Compound & Symmetry & System & Theory & Remark & Result \\
\hline
In$_{3}$AlPSb$_{3}$ & R3m, #160 & Bi on the Sb site (next to 1 Al and 3 In), 16.7% Bi & DFT (PBEsol) & - & electronic DOS in a window of about ±0.4 eV centered on the Fermi energy 0.064 states/eV per atom \\
Ca$_{2}$MgAu$_{3}$Al$_{4}$ & C222, #21 & Ga on the Al site (site 1 of 3), 1 in 12 & OFR2 & - & electronic DOS in a window of about ±0.4 eV centered on the Fermi energy 0.486 states/eV per atom \\
HfTa$_{2}$SnSe$_{8}$ & P2/m, #10 & - & r²SCAN+rVV10 & - & electronic DOS in a window of about ±0.4 eV centered on the Fermi energy 0.218 states/eV per atom \\
MgRh$_{2}$Pt & P4/mmm, #123 & Cd on the Mg site, 1 in 8 & DFT (PBEsol) & - & electronic DOS in a window of about ±0.4 eV centered on the Fermi energy 0.905 states/eV per atom \\
Ga$_{3}$Al$_{5}$N$_{7}$As & Cm, #8 & neutral N vacancy (site 1 of 7), 32-atom cell & DFT (r2SCAN) & - & electronic DOS in a window of about ±0.4 eV centered on the Fermi energy 0.095 states/eV per atom \\
NbRhCo2 & P4/mmm & Cu substituting for Rh, 1 in 8 & MS1 & doubtful: the cells may differ in a second way, such as a distortion that only some of them made, so their differences needn't come from the stated change & electronic DOS in a window of about ±0.4 eV centered on the Fermi energy 0.630 states/eV per atom \\
Nb2AlC MAX phase & P63/mmc & Lu substituting for Nb, 1 in 16 & DFT (PBEsol) & - & electronic DOS in a window of about ±0.4 eV centered on the Fermi energy 0.363 states/eV per atom \\
Sn$_{3}$Ge$_{3}$Si & Cm, #8 & neutral Si vacancy (next to 1 Ge, 1 Si and 2 Sn), 42-atom cell & hybrid DFT (HSE06) & doubtful: a label or description may not fit the structure that was computed & electronic DOS in a window of about ±0.4 eV centered on the Fermi energy 0.154 states/eV per atom \\
Ti$_{3}$N & R$\bar{3}$c, #167 & Sn on the Ti site, 1 in 24 & DFT (r2SCAN) & - & electronic DOS in a window of about ±0.4 eV centered on the Fermi energy 0.698 states/eV per atom \\
Y$_{2}$Cu$_{4}$AlGe$_{3}$ & P$\bar{4}$m2, #115 & - & DFT-LDA & - & electronic DOS in a window of about ±0.4 eV centered on the Fermi energy 0.334 states/eV per atom \\
AgInSe2 & R-3m & - & DFT (PBEsol) & - & electronic DOS in a window of about ±0.4 eV centered on the Fermi energy 0.365 states/eV per atom \\
Hf$_{3}$Zr$_{2}$Se$_{6}$Te$_{4}$ & P3m1, #156 & neutral Se-on-Te antisite defect (site 1 of 4), 45-atom cell & HSE06+D3(BJ) & - & electronic DOS in a window of about ±0.4 eV centered on the Fermi energy 0.142 states/eV per atom \\
PtAg$_{3}$ & Pm$\bar{3}$m, #221 & Mo on the Pt site, 25% Mo & DFT-LDA & - & electronic DOS in a window of about ±0.4 eV centered on the Fermi energy 0.593 states/eV per atom; spin polarization around the Fermi energy 3.00 %; total magnetic moment per cell 1.895 μ_B; largest single-site spin moment (m$_{max}$) 1.369 μ_B \\
TiV2Si6 & C222 & Cr substituting for V, 1 in 8 & hybrid DFT (HSE06) & - & electronic DOS in a window of about ±0.4 eV centered on the Fermi energy 0.256 states/eV per atom \\
Ba$_{3}$Ga$_{2}$ & P4/mbm, #127 & neutral Ba vacancy (4-fold site), 30-atom cell & hybrid DFT (HSE06) & - & electronic DOS in a window of about ±0.4 eV centered on the Fermi energy 0.949 states/eV per atom \\
W3Ru3Pt2 & Pmmm & neutral Pt-on-W antisite (next to 4 Pt, 4 Ru and 4 W), 32-atom cell & hybrid DFT (HSE06) & - & electronic DOS in a window of about ±0.4 eV centered on the Fermi energy 0.422 states/eV per atom \\